crystal  space group  case  theory  remark  result
Si(001)–SiO2 interface model 2  -  Si atom (bonded to 1 H at 1.48 Å, 2 O at 1.61 to 1.64 Å and 1 Si at 2.36 Å; bonded to the added H; 0.6 Å into the Si from the interface) at a regular Si-Si bond with added 2 H (charge 0; 1.3 Å into the Si from the interface) in a stack  PBEsol ΔSCF on HSE06 geometries  atoms' shifts narrowly missed their lab check; one small model of the interface; atoms move off their sites; the named bond stays whole, and another breaks; the frozen core made Si's shifts 12% too large in test molecules  Si 2p binding energy shift with respect to the same atom without the defect 0.08 eV; contribution of initial-state effects to the silicon 2p XPS shift compared with the same atom without the defect -0.34 eV; final-state component of the Si 2p CLS vs. the same atom in the defect-free cell 0.42 eV
YAG (Y3Al5O12)  Ia-3d  Sb on Al's site, on the 16a site with 6 O neighbours at a mean 1.92 Å  r²SCAN  -  Sb–O nearest-neighbour bond length for charge +2 1.96 Å; Δr(Sb) from the lattice site, q = +2 0.00 Å
the aqueous equilibrium [Al(H2O)6]³⁺ + C6H5O7³⁻ ⇌ [Al(C6H5O7)(H2O)3] + 3 H2O  -  ligand, in any protonation state: citrate  PBE0-D3(BJ)/SMD//B3LYP-D4 with 12 explicit outer waters  the same calculation in ωB97M-V/SMD missed its lab check; the method's mean absolute error on like measurements is 2.2 log units  base-10 logarithm of the binding constant K at 25 °C 17.7
oxidation of GeHF2–SiH3 (SiGe model cluster) at the Ge–Si bond by CH3COOOH(aq)  -  with 3 extra water molecules treated explicitly, 1 mol L⁻¹ etchant, oxidation via a multistep mechanism  ωB97M-V/SMD//B3LYP-D4  this method missed its lab check  Gibbs free energy of the reactant complex relative to the separated reactants at 25 °C 20.6 kJ mol⁻¹; ΔG(INT) vs. separated reactants (bond intact, 25 °C) 69.4 kJ mol⁻¹; Gibbs energy of the second transition state relative to the separated reactants (2 Ge-O bonds form, Ge-Si breaks, O-O breaks and 2 H transfers, 25 °C) 78.9 kJ/mol; Gibbs free energy change from the separated reactants to the product complex at 25 °C -437.3 kJ mol⁻¹
wurtzite AlN  -  complex formed by a missing Al atom and a Mg-for-Al substitution, lowest-energy structure on the migration pathway  r²SCAN  the pair may not be bound; a rival form or path lies close; not checked against measurements  lowest eigenvalue of the elastic dipole tensor in charge state -4, with the Fermi level at the VBM (positive for lattice expansion) -12.0 eV; P_2 (principal elastic dipole components ordered P_1 ≤ P_2 ≤ P_3, positive = expansive), q = -4, E_F = E_VBM 34.3 eV; P_max(q = -4, E_F = E_VBM), largest eigenvalue of the elastic dipole tensor (positive = expansion) 35.1 eV
low-density amorphous InGaZnO4 (5.53 g/cm³)  -  Ga atom (bonded to 4 O at 1.84 to 1.87 Å) (the higher in coupling of 2 such), pristine, quenched model 4  HSE06 on r2SCAN geometries  such values missed their lab check; a learned potential made the glass; the sign means little, as η is near 1  ⁷¹Ga NMR quadrupolar coupling parameter C_Q -10.8 MHz
pristine Ru(0001)  -  reaction Ru(EtCp)(NC4H4) → Ru(EtCp)* + NC4H4* (Ru(EtCp)(NC4H4) = (ethylcyclopentadienyl)(pyrrolyl)ruthenium) at a full inhibitor layer of butanethiol (bound by BuSH → C4H9S* + ½ H2; 5.7 per nm²), 1.57 nm² supercell, gas pressure 10 Pa  transition-state theory on rev-vdW-DF2//r2SCAN+rVV10  not checked against measurements; from a constrained structure, not a true saddle; the final products' energy is unknown; the inhibitors move aside, over an unknown barrier; with estimated vibrations  log10(r_net / s⁻¹) per site at 150 °C, competing reactions neglected -67.5; log10(r_net / s⁻¹) per site at 250 °C, competing reactions neglected -54.8; log10(r_net / s⁻¹) per site at 350 °C, competing reactions neglected -46.2
NiAl intermetallic  #221  at stoichiometry  r2SCAN + transition-state theory with r2SCAN vibrations  this method missed its lab check on diffusion in compounds; a lower path may exist  activation energy for net-transport (non-tracer) diffusion of whole formula units at 300 °C 3.46 eV; common logarithm of the net-transport formula-unit diffusivity (not a tracer diffusivity) in cm²/s at 100 °C -47.1; common logarithm of the net-transport formula-unit diffusivity (not a tracer diffusivity) in cm²/s at 300 °C -30.7; common logarithm of the net-transport formula-unit diffusivity (not a tracer diffusivity) in cm²/s at 400 °C -26.2; pre-exponential term in the Arrhenius fit of the net-transport diffusivity of entire formula units (not a tracer diffusivity) 0.5 cm²/s; ΔV* for diffusion of whole formula units (net transport, not tracer) 1.12 atomic volumes
gas-phase dissociation AlCpH2 → AlH2 + Cp  -  -  CCSD(T)//ωB97X-D3(BJ)  not checked against measurements  bond dissociation energy (BDE) at 0 K 3.42 eV
encounter complex in the gas-phase protolytic reaction of ZrCl4 with H2O2 yielding Zr(OOH)Cl3 and HCl  -  S = 0  ωB97M-V//ωB97X-D3(BJ)  not checked against measurements  enthalpy change from the free reactants at 298 K -60.1 kJ mol⁻¹
wurtzite AlN with La on 33.3% of the cation sites  -  (0001) film at +3% biaxial strain, one quasi-random Al32La16N48 cell  LDA  not checked against measurements  a-axis lattice constant 3.448 Å; c-axis lattice constant 5.207 Å
process Al(Me-amd)(CH3)2_ad → Al(Me-amd)(CH3)_ad + CH3_ad on the Al/Co-terminated CoAl(110) slab  -  Me-amd: N,N'-dimethylacetamidinate  rev-vdW-DF2  this method puts whole depositions too far uphill; a bond is so stretched that an adsorbate may be little more than its pieces  surface reaction energy ΔE, each adsorbate in its own cell -0.33 eV
OH-terminated anatase TiO2(001) (4.7 terminal OH nm⁻²)  -  surface O atom (bonded to Ti, and to Hf of the adsorbate; accepting an H bond from O; 0.1 Å above the adsorbate-free surface's top heavy atom) beside reacted Hf(NMe2)4 (turned into C8H25HfN4 (with H from the slab, on O and Ti)), surface concentration Γ = 0.78 nm⁻²  r2SCAN on r2SCAN+rVV10 geometries  the real surface's full reconstruction is left out; other products may be lower  Bader charge on O in the ground state -1.14 e; net Bader charge of the core-ionized oxygen atom, core-hole charge included -0.73 e
the gas-phase protolysis IrCp(CO)2 + HCl → IrCl(CO)2 + CpH  -  -  transition-state theory with Eckart tunneling on PBE0-D3(BJ)//ωB97X-D3(BJ)  the same calculation in ωB97M-V missed its lab check on rates; a lower saddle may exist  log10 of the high-pressure-limit rate constant (cm³ molecule⁻¹ s⁻¹) at 100 °C -30.5; log10 of the high-pressure-limit rate constant (cm³ molecule⁻¹ s⁻¹) at 200 °C -26.9; log10 of the high-pressure-limit rate constant (cm³ molecule⁻¹ s⁻¹) at 300 °C -24.5; log10 of the high-pressure-limit rate constant (cm³ molecule⁻¹ s⁻¹) at 400 °C -22.9
substitutional B atom in the topmost atomic layer of the stepped Mo(321) surface  -  -  RPBE on rescaled rev-vdW-DF2 geometries  the same calculation in rev-vdW-DF2 missed its lab check on pure metals  formation energy of substitutional B at the Mo site relative to BH3(g) − 3/2 H2(g) and Mo(s) -1.31 eV; energy of segregation from the corresponding site 4.0 Å deep to this site (negative if favorable) -2.46 eV
oxygen vacancy in amorphous mixed In–Zn oxide, metal ratio In:Zn = 1:2  -  -  r²SCAN  a learned potential made the glass; not checked against measurements; the RPA puts such levels lower in energy; some of its traps are shallow in r2SCAN, and may ionise in a larger cell  spread (σ) between samples of the ε(+2/0) level, each charge at its own most stable site 0.16 eV
zirconium iridium boride (ZrIr3B4)  #176  at the r2SCAN equilibrium geometry  LAK + Boltzmann transport with a constant relaxation time  the same calculation in r2SCAN missed its lab check on Hall coefficients for a constant mean free path; so anisotropic that a polycrystal's value can lie far from the mean  ordinary low-field Hall coefficient R_H for B ∥ a at 295 K (negative for electrons) -3.52 ×10⁻¹⁰ m³/C; initial slope dρ_H/dB of the ordinary Hall resistivity at 295 K for B ∥ c (negative if electron-like) 3.30 ×10⁻¹⁰ m³/C; orientationally averaged weak-field ordinary Hall coefficient at 295 K -1.24 ×10⁻¹⁰ m³/C
the gas-phase reaction SiPh4 → SiPh3 + Ph  -  -  a collision-limit estimate on PBE0-D3(BJ)  not checked against measurements  upper limit of log10 k∞ (k∞ in s⁻¹) at 200 °C -23.9; upper limit of log10 k∞ (k∞ in s⁻¹) at 300 °C -16.1; upper limit of log10 k∞ (k∞ in s⁻¹) at 400 °C -10.6
additional O atom in a-TiN  -  average over simulation cells, zero-point energy not included  PBEsol on rescaled r2SCAN geometries  not checked against measurements; a most stable site has a host atom moved to another place, and a lower one may have been missed; a learned potential made the glass  solution energy per atom at the most stable site relative to triplet O2 gas -4.69 eV
Si3N4 on (001)-oriented Si  -  Si vacancy with added 2 H (charge 0; 4.3 Å into the Si from the interface; nearest its centre are H at 0.9 Å, H at 0.9 Å and Si at 2.3 Å) in a stack  PBEsol on HSE06 geometries  atoms' shifts narrowly missed their lab check; one small model of the interface  defect-induced Si 2p XPS binding energy shift in the initial-state approximation, averaged over the 2 atoms forming the lower-valued of 2 sets located 3.9 Å from the center of the defect -0.10 eV; defect-induced chemical shift of the silicon 2p binding energy (initial state, one atom, higher-valued of 2 environments at 3.9 Å from the defect centre) 0.20 eV; initial-state contribution to the defect-induced Si 2p binding-energy shift ΔE_B, averaged over 2 atoms at a distance of 4.1 Å from the defect center -0.10 eV; defect-induced initial-state Si 2p CLS of a single atom at 4.2 Å from the centre of the defect -0.04 eV; initial-state contribution to the defect-induced Si 2p binding-energy shift ΔE_B of an individual atom 4.3 Å from the defect center (algebraically lower of 2 distinct shifts at that distance) -0.10 eV; mean defect-induced chemical shift of the silicon 2p binding energy (initial state, 2 atoms, higher-valued of 2 environments at 4.3 Å from the defect centre) 0.08 eV
amorphous SiO2 with 4.1 F per nm²  -  C atom (in C4H12HfO4; bonded to 3 H and O; C-O 1.45 Å) of reacted Hf(OMe)4 (split into C3H9HfO3 (on O) and CH3O (on Si)), coverage 0.69 per nm²  HSE06 ΔSCF on r2SCAN+rVV10 geometries  its lab check passed, but had no case like this; one small patch, and a learned potential made the glass; the surface is metastable, as it has a lower form; other products may be lower  C 1s XPS binding energy referred to the vacuum level of the surface before adsorption and calibrated to a single measured peak 292.28 eV
initially bare α-MoO3(010), after adsorbing 5.4 HF per nm²  -  reaction HF(g) → HF(surface, split or whole), 1.29 nm² cell  HSE06//r2SCAN+rVV10  not checked against measurements; a rebuilt layer, which a real surface needn't reach; the slab may be too thin  average ΔE of reaction over the coverage range from zero to the present coverage -0.34 eV; mean reaction energy between 3.1 nm⁻² and this coverage -0.42 eV
hcp Co  P63/mmc  vacancy of Co  PBEsol  the same calculation in RPBE missed its lab check  defect relaxation volume -3.2 Å³; rate of change of formation energy with (001) in-plane biaxial tensile strain 78 meV/%; slope of defect formation energy vs. axial tensile strain, uniaxial stress in the [100] direction 23 meV/%
HfZrO4  Pc  vacancy of O next to a vacancy of O, an ordered alloy, in its lowest form at each charge  HSE06  not checked against measurements  E_f(strained) − E_f(unstrained) for q = -2 at E_F = E_VBM, hydrostatic ΔV/V_0 = -1.5% -8 meV; E_f(strained) − E_f(unstrained) for q = -2 at E_F = E_VBM, hydrostatic ΔV/V_0 = +1.5% 11 meV; formation energy at -2% (001) biaxial strain relative to the unstrained crystal, charge state -2, Fermi level at the valence band maximum -194 meV; formation energy at +2% (001) biaxial strain relative to the unstrained crystal, charge state -2, Fermi level at the valence band maximum 69 meV; change in defect formation energy at -1% strain under uniaxial stress along [100], charge state -2, Fermi level at the VBM -105 meV; change in defect formation energy at +1% strain under uniaxial stress along [100], charge state -2, Fermi level at the VBM 89 meV